Calculated properties

| compound | system | functional | remark | shortest nonbonded Cl···Se distance between adsorbate Cl and surface Se [Å] | maximum change in W–Cl bond length upon adsorption [Å] |
|---|---|---|---|---|---|
| WCl5/monolayer WSe2, freestanding | coverage 0.66 per nm², intact | r2SCAN+rVV10 | the gap nearly closes, so it's sensitive to the cell and method | 3.63 | 0.012 |